Simulation summary

Q: What does r²SCAN+rVV10 give for a (110) slab of rock-salt SnSe?
A: The specific surface energy is 0.36 J/m2.

Task: estimate the r2SCAN result for the (110) surface of orthorhombic ZnSiN2 (Pna21).
Answer: specific surface energy 2.08 J/m2